Computed values

Compound & Case & Method & Remark & Result \\
\hline
Al₂O₃ on In₃GaZn₂O₈ (both amorphous) & O vacancy with added 2 H (charge +3; spin moment 1 μB; 1.9 Å into the amorphous In3GaZn2O8 from the interface; nearest its centre are O at 1.1 Å, H at 1.2 Å and H at 1.3 Å) in a stack & PBEsol on HSE06 geometries & atoms' shifts narrowly missed their lab check; one small model of the interface; includes a wider rearrangement of the stack; the passivant doesn't stay bonded at the defect & change in initial-state In 3d binding energy caused by the defect at one atom 3.6 Å from its centre 1.27 eV; change in initial-state Zn 2p binding energy caused by the defect at one atom 3.6 Å from its centre 0.70 eV; change in initial-state Zn 2p binding energy caused by the defect at one atom 3.9 Å from its centre 0.46 eV; change in O 1s binding energy on introducing the defect (initial-state model, single atom, lower in value of 2 kinds of site 4.0 Å from the defect centre) 0.56 eV; initial-state ΔBE(O 1s) due to the defect (single atom, higher ΔBE of 2 site types 4.0 Å from defect center) 1.11 eV; change in initial-state O 1s binding energy caused by the defect at one atom 4.4 Å from its centre -0.34 eV \\
amorphous HfO2 on amorphous In2O3 & O vacancy with added NH (charge +4; 1.3 Å into the amorphous In2O3 from the interface; nearest its centre are O at 0.9 Å, H at 1.4 Å and N at 1.4 Å) in a stack & PBEsol on HSE06 geometries & atoms' shifts narrowly missed their lab check; one small model of the interface; includes a wider rearrangement of the stack; atoms move off their sites; the passivant doesn't stay bonded at the defect & change in In 3d binding energy on introducing the defect (initial-state model, single atom, lower in value of 2 kinds of site 3.6 Å from the defect centre) 0.27 eV; initial-state ΔBE(In 3d) due to the defect (single atom, higher ΔBE of 2 site types 3.6 Å from defect center) 0.60 eV; change in initial-state O 1s binding energy caused by the defect at one atom 3.9 Å from its centre -0.10 eV; change in initial-state O 1s binding energy caused by the defect at one atom 4.1 Å from its centre 0.94 eV \\
Al₂O₃ on InGaZnO₄ (both amorphous) & O vacancy (charge 0; 6.4 Å into the amorphous InGaZnO4 from the interface; nearest its centre are In at 1.8 Å, Zn at 1.9 Å and In at 2.0 Å) in a stack & PBEsol on HSE06 geometries & atoms' shifts narrowly missed their lab check; one small model of the interface & change in initial-state In 3d binding energy caused by the defect at one atom 1.8 Å from its centre 0.47 eV; change in initial-state Zn 2p binding energy caused by the defect at one atom 1.9 Å from its centre 0.59 eV; change in initial-state In 3d binding energy caused by the defect at one atom 2.0 Å from its centre 0.33 eV; change in initial-state Zn 2p binding energy caused by the defect at one atom 2.3 Å from its centre 0.66 eV; change in initial-state O 1s binding energy caused by the defect at one atom 2.4 Å from its centre 0.93 eV; change in initial-state O 1s binding energy caused by the defect at one atom 2.5 Å from its centre 0.56 eV \\
Al₂O₃ on the As-terminated In₀.₅Ga₀.₅As(001) surface & O on As's site with added H (charge 0; 4.4 Å into the In0.5Ga0.5As from the interface; nearest its centre are H at 0.5 Å, O at 0.5 Å and Ga at 2.1 Å) in a stack & PBEsol on HSE06 geometries & atoms' shifts narrowly missed their lab check; one small model of the interface; the alloy is an ordered stand-in & change in initial-state In 3d binding energy caused by the defect at one atom 4.4 Å from its centre 0.00 eV; change in initial-state Ga 2p binding energy caused by the defect at one atom 4.5 Å from its centre -0.03 eV; change in initial-state In 3d binding energy caused by the defect at one atom 4.6 Å from its centre 0.01 eV; change in initial-state As 3d binding energy caused by the defect at one atom 4.6 Å from its centre -0.31 eV; change in initial-state As 3d binding energy caused by the defect at one atom 4.8 Å from its centre -0.41 eV \\